| compound | symmetry | system | functional | remark | specific surface energy [J m⁻²] |
|---|---|---|---|---|---|
| GaIn3As4 | R3m | (11-20) surface, 8.6 Å film | MACE-MPA-0 (machine-learned potential) | - | 0.4 |
| In2AlAs3(100) surface | I-4m2 | 8.4 Å thick film | optB88-vdW | doubtful: it includes the strain energy of another functional's geometry | 0.7 |